Calculated properties

## Al3PAsSb (space group No. 21), -1% uniaxial deformation along [010]
PET-OMat-S (machine-learned potential) results
energy relative to the unstrained cell: 0.533 meV/atom
uniaxial stress, positive in tension: -0.649 GPa

## Hf2N2Se (space group No. 71)
PBEsol results
static dielectric constant: 26.2

## Rb2ZnO2 (space group Ibam)
HSE06 results
formation energy: -1.25 eV per atom

## Ta3Nb3As3Sb2P (space group No. 5), biaxial ε∥ = -2.25%, (001) plane
HSE06 results
volume: 17.5 Å³ per atom